Computed values

compound, space group, system, method, remark, "Q (V_Ni mechanism, equilibrium, Ni-rich, from the most stable site) [eV]", "equilibrium activation energy for diffusion by the Al vacancy mechanism, relative to its most stable site (Ni-rich limit) [eV]", "equilibrium activation energy for diffusion by the Ni vacancy mechanism, relative to its most stable site (Al-rich limit) [eV]", "Q (V_Al mechanism, equilibrium, Al-rich, from the most stable site) [eV]"
Ni-Al compound NiAl, "Pm-3m, #221", "tin impurity atoms dissolved, element-rich limits at μi = μi(pure element) or where a vacancy formation energy reaches zero, other compounds neglected", optB86b-vdW on r2SCAN geometries, the same calculation in r2SCAN missed its lab check; this route is in doubt, 6.16, 2.34, 2.96, 3.41